r2SCAN+rVV10 on r2SCAN geometries gives one Zn atom dissolved in the fluorosilicate dielectric (SiOF) with 7% F (q = +1 e, Fermi level in mid-gap, arithmetic mean over the global-minimum sites of the cells) (remark: not checked against measurements; the glass is a bond-switching model) a solution energy relative to bulk Zn of 2.08 eV and a solution energy referenced to the isolated Zn atom of 0.40 eV.
PBE0-D3(BJ) on r2SCAN+rVV10 geometries gives one CO molecule in OSG network (SiCOH) of composition Si$_{27}$C$_{18}$O$_{45}$H$_{54}$ with 1.5 silicon atoms per CH3 group (at the minimum-energy site of one simulation cell, centre 2.84 Å from the closest atom of the guest-free glass, closest contact O···H = 2.72 Å) (remark: not checked against measurements; the glass is a bond-switching model) a solution energy E$_{sol}$ (gas-phase reference, negative = bound) of -0.27 eV.
RPBE on r2SCAN geometries predicts that an additional zinc atom in the amorphous Ti$_{37}$Al$_{27}$C$_{36}$ matrix (largest interstitial voids as initial sites, relaxed, arithmetic mean over sites) (remark: not checked against measurements; a learned potential made the glass; the glass settled further at some sites) has a solution energy relative to bulk Zn of 0.50 eV.
RPBE gives O trapped at a vacancy in Co in Fm-3m (FM state, O 5-fold coordinated to Co, vacancy formation energy included, O chemical potential from O$_{2}$(g)) (remark: not checked against measurements) an E$_{sol}$ (no ZPE) of 0.87 eV and a zero-point-corrected energy of solution ΔE$_{sol}$ of 0.90 eV.
rev-vdW-DF2 on r2SCAN+rVV10 geometries gives one Kr atom in densified vitreous SiO$_{2}$ (at the minimum-energy site of one simulation cell, centre 2.97 Å from the closest atom of the guest-free glass, closest contact Kr···O = 3.09 Å) (remark: not checked against measurements; the glass is a bond-switching model) a solution energy E$_{sol}$ (gas-phase reference, negative = bound) of -0.11 eV.
PBEsol on r2SCAN geometries gives an additional copper atom in the amorphous Al$_{2}$SiO$_{5}$ matrix (q = +1 e, Fermi level in mid-gap, arithmetic mean over the global-minimum sites of the cells) (remark: not checked against measurements; a learned potential made the glass) a solution energy relative to bulk Cu of 1.28 eV and a solution energy referenced to the isolated Cu atom of -2.79 eV.
optB86b-vdW on r2SCAN geometries predicts that ruthenium at an interstitial site in CNTi$_{2}$ in I4$_{1}$/amd (ordered alloy) (remark: not checked against measurements) has a solution energy of Ru relative to bulk Ru of 8.81 eV.
PBEsol on r2SCAN geometries predicts that an additional copper atom in the amorphous SrTiO$_{3}$ matrix (q = +1 e, Fermi level in mid-gap, arithmetic mean over the global-minimum sites of the cells) (remark: not checked against measurements; a learned potential made the glass) has a solution energy relative to bulk Cu of 0.42 eV and a solution energy referenced to the isolated Cu atom of -3.66 eV.
PBEsol on r2SCAN geometries gives Si on Os's site in Os in P63/mmc (remark: not checked against measurements) a solution energy of Si relative to bulk Si of 0.39 eV.
HSE06 on r2SCAN geometries predicts that interstitial Ca in a-SiCN:H with 39 at.% H (q = +1 e, Fermi level in mid-gap, arithmetic mean over the global-minimum sites of the cells) (remark: not checked against measurements; the glass is a bond-switching model; charge or spin leaves the guest in some cells; the glass settled further in some cells) has a solution energy referenced to the isolated Ca atom of -1.53 eV.
DFT-r2SCAN gives silver at an interstitial site in MoSi$_{2}$ in I4/mmm (remark: not checked against measurements; may not be converged with the cell's size) a solution energy of Ag relative to bulk Ag of 6.69 eV.
RPBE on r2SCAN geometries gives a silver substitutional in Ti in P6$_{3}$/mmc (remark: not checked against measurements) a solution energy of Ag relative to bulk Ag of 0.29 eV.
DD-PBE0 on r2SCAN geometries predicts that interstitial Mo in amorphous SiOCN containing 11% H (q = +1 e, Fermi level in mid-gap, arithmetic mean over the global-minimum sites of the cells) (remark: not checked against measurements; the glass is a bond-switching model) has a solution energy referenced to the isolated Mo atom of -1.72 eV.
DD-PBE0 on r2SCAN geometries predicts that an extra Tl atom in hydrogenated amorphous silicon carbonitride (SiCN:H) with 39% H (charge +3, Fermi level at mid-gap, mean over cells' lowest sites) (remark: not checked against measurements; the glass is a bond-switching model; this method may prefer other sites) has a solution energy referenced to the isolated Tl atom of 3.64 eV.
PBEsol on r2SCAN geometries gives an excess Mg atom dissolved in porous OSG (SiCOH) at two methyl groups per three Si (for q = 0, averaged over cells with only the lowest-energy site of each counted) (remark: not checked against measurements; the glass is a bond-switching model) a solution energy relative to bulk Mg of 1.09 eV and a solution energy referenced to the isolated Mg atom of -0.62 eV.
r2SCAN+rVV10 on rescaled r2SCAN geometries gives He trapped at a vacancy of Ti in NTi in Fm-3m (6 N neighboring He, counting the cost of forming the Ti vacancy, chemical potentials from gas-phase He and elemental Ti) (remark: not checked against measurements) an E$_{sol}$ (no ZPE) of 4.27 eV and a solution energy including r2SCAN zero-point energy of 4.38 eV.
r2SCAN+rVV10 on r2SCAN geometries predicts that one Ru atom dissolved in the fluorosilicate dielectric (SiOF) with 7% F (q = +1 e, Fermi level in mid-gap, arithmetic mean over the global-minimum sites of the cells) (remark: not checked against measurements; the glass is a bond-switching model) has a solution energy relative to bulk Ru of 4.68 eV and a solution energy referenced to the isolated Ru atom of -1.99 eV.
PBEsol on r2SCAN geometries predicts that a tungsten atom occupying a titanium lattice site in B$_{2}$Ti in P6/mmm (element-rich limits at μ$_{i}$ = μ$_{i}$(pure element) or where a vacancy formation energy reaches zero, other compounds neglected) (remark: not checked against measurements; may not be converged with the cell's size) has an E$_{sol}$(W), Ti-rich, μ_W = E$_{bulk}$(W) of 2.01 eV and an E$_{sol}$(W), B-rich, μ_W = E$_{bulk}$(W) of -1.38 eV.
PBEsol on rescaled r2SCAN geometries predicts that nitrogen at an interstitial site in Ru in P6$_{3}$/mmc (minimum-energy position, CN = 6 (N–Ru), via dissociation of NH$_{3}$ into dissolved N and free H$_{2}$) (remark: the same calculation in r2SCAN missed its lab check on heats of solution) has an E$_{sol}$ (no ZPE) of 2.81 eV and a solution energy including r2SCAN zero-point energy of 2.40 eV.
HSE06 on r2SCAN geometries predicts that an additional barium atom in the amorphous Si$_{3}$N$_{4}$ matrix (q = +2 e, Fermi level in mid-gap, arithmetic mean over the global-minimum sites of the cells) (remark: not checked against measurements; a learned potential made the glass; the guest binds to a flaw of the glass in some cells) has a solution energy referenced to the isolated Ba atom of -2.75 eV.
PBEsol on r2SCAN geometries gives a cobalt atom occupying a carbon lattice site in CTa in Fm-3m (element-rich limits at μ$_{i}$ = μ$_{i}$(pure element) or where a vacancy formation energy reaches zero, other compounds neglected) (remark: not checked against measurements) an E$_{sol}$(Co), Ta-rich, μ_Co = E$_{bulk}$(Co) of 2.36 eV and an E$_{sol}$(Co), C-rich, μ_Co = E$_{bulk}$(Co) of 2.78 eV.
r2SCAN+rVV10 on r2SCAN geometries gives an extra Cu atom in amorphous Hf2Si2O5N2 (charge +2, Fermi level at mid-gap, mean over cells' lowest sites) (remark: not checked against measurements; a learned potential made the glass) a solution energy relative to bulk Cu of 2.08 eV and a solution energy referenced to the isolated Cu atom of -2.06 eV.
r2SCAN+rVV10 on rescaled r2SCAN geometries gives O trapped at a vacancy of Ta in NTa in P-6m2 (relative to the vacancy-free host, O adjacent to 2 Ta and 4 N, H$_{2}$O as O source and H$_{2}$ as by-product, pure Ta as reservoir for the removed Ta) (remark: not checked against measurements) an E$_{sol}$ (no ZPE) of 5.27 eV and a solution energy including r2SCAN zero-point energy of 5.08 eV.
RPBE on r2SCAN geometries gives Ni on Ru's site in RuAl in Pm-3m (remark: not checked against measurements) a heat of solution of nickel (references: bulk Ni and bulk Ru) of -0.29 eV.